Computed values

According to DFT (r2SCAN), an In atom (neighbours O at 2.06, 2.13 and 2.19 Å; nearest metal Ga at 3.12 Å; 2.06 Å from the defect) with the most spin in its sphere at an O vacancy (charge +1; the missing O was bonded to 1 In and 2 Ga; nearest metals In at 2.1 Å, Ga at 2.2 Å, Ga at 2.4 Å, Ga at 2.8 Å and Ga at 2.8 Å) in amorphous InGaO_x (In/Ga = 1/5) (remark: not checked against measurements; a learned potential made the glass; this method's Ga and In couplings were 30 to 70% too small in two measured radicals; the isotropic part lacks core polarization; this form is never the stable one in HSE06) has a ¹¹⁵In hyperfine tensor average (A<sub>xx</sub> + A<sub>yy</sub> + A<sub>zz</sub>)/3 of 6729 MHz, a smallest-magnitude eigenvalue of the In-115 hyperfine matrix of 6645 MHz, a principal ¹¹⁵In hyperfine coupling constant of intermediate magnitude of 6648 MHz and a principal value of A(¹¹⁵In) with the largest magnitude of 6893 MHz.
At the LAK on r²SCAN geometries level, an In atom (neighbours O at 2.15, 2.21, 2.21, 2.25, 2.28 and 2.32 Å; nearest metal Zn at 3.23 Å; 6.36 Å from the defect) at an O vacancy holding one H (charge 0; as H on metal; the missing O was bonded to 4 In; nearest metals In at 1.8 Å, In at 2.4 Å, In at 2.7 Å, In at 2.7 Å and Zn at 3.4 Å) in amorphous In-Zn oxide (In:Zn = 5:1) (remark: not checked against measurements; a learned potential made the glass; it may ionize in a larger cell; the isotropic part lacks core polarization; this form is never the stable one in HSE06) shows a ¹¹⁵In hyperfine tensor average (A<sub>xx</sub> + A<sub>yy</sub> + A<sub>zz</sub>)/3 of 45.1 MHz, a smallest-magnitude eigenvalue of the In-115 hyperfine matrix of 43.7 MHz, a principal ¹¹⁵In hyperfine coupling constant of intermediate magnitude of 43.7 MHz and a principal value of A(¹¹⁵In) with the largest magnitude of 47.8 MHz.
At the HSE06 on r²SCAN geometries level, an In atom (neighbours O at 2.09, 2.17, 2.19, 2.34, 2.36 and 2.40 Å; nearest metal Ga at 3.00 Å; 5.04 Å from the defect) at an O vacancy holding one H (charge 0; as H on metal; the missing O was bonded to 2 In and 1 Zn; nearest metals In at 2.1 Å, Zn at 2.2 Å, In at 2.4 Å, Ga at 3.1 Å and Ga at 3.8 Å) in amorphous InGaZnO4 of low density (4.75 g/cm³) (remark: not checked against measurements; a learned potential made the glass; it may ionize in a larger cell; this method's Ga and In couplings were 30 to 70% too small in two measured radicals; the isotropic part lacks core polarization; this form is never the stable one in HSE06) shows a ¹¹⁵In hyperfine tensor average (A<sub>xx</sub> + A<sub>yy</sub> + A<sub>zz</sub>)/3 of 340 MHz, a smallest-magnitude eigenvalue of the In-115 hyperfine matrix of 333 MHz, a principal ¹¹⁵In hyperfine coupling constant of intermediate magnitude of 334 MHz and a principal value of A(¹¹⁵In) with the largest magnitude of 354 MHz.
According to LAK on r²SCAN geometries, an In atom (neighbours O at 2.13, 2.13, 2.15, 2.19 and 2.20 Å; nearest metal Zn at 2.96 Å; 5.37 Å from the defect) at an O vacancy with one H 2.0 Å away (charge 0; as H on metal; the missing O was bonded to 4 Zn; the metals nearest to the vacant site are Zn at 1.9 Å, Zn at 1.9 Å, Zn at 2.3 Å, Zn at 2.4 Å and Zn at 3.4 Å) in amorphous In-Zn oxide (In:Zn = 1:5) (remark: not checked against measurements; a learned potential made the glass; it may ionize in a larger cell; the isotropic part lacks core polarization; this form is never the stable one in HSE06) has a ¹¹⁵In hyperfine tensor average (A<sub>xx</sub> + A<sub>yy</sub> + A<sub>zz</sub>)/3 of 48.9 MHz, a smallest-magnitude eigenvalue of the In-115 hyperfine matrix of 47.9 MHz, a principal ¹¹⁵In hyperfine coupling constant of intermediate magnitude of 48.0 MHz and a principal value of A(¹¹⁵In) with the largest magnitude of 51.0 MHz.